First-principles data

reduced-density amorphous InGaZnO4 (ρ = 5.24 g cm⁻³), Ga atom (neighbours O at 1.90, 1.92, 2.04 and 2.05 Å; H at 1.55 Å; nearest metal In at 2.93 Å; 1.55 Å from the defect) at interstitial H (charge -1; as H on metal; nearest metals Ga at 1.5 Å, Zn at 2.7 Å, Ga at 2.8 Å, Ga at 3.0 Å and In at 3.0 Å) / r2SCAN ΔSCF (remark: not checked against measurements; a learned potential made the glass; usually not the lowest form at this charge; without the cell's charged background, about 0.2 eV higher per unit of positive charge) / core-level Ga 2p binding-energy shift (relative to its element's mean in the defect-free film): 0.10 eV